Simulation summary

crystal	symmetry	theory	remark	energy relative to the composition-weighted average of MgZnSe₂ and MgZnTe₂ in their P3m1 forms [meV/atom]
monoclinic Mg₄SeTe₇Zn₄	Pm	PBEsol	doubtful: it includes the strain energy of another functional's geometry	24.36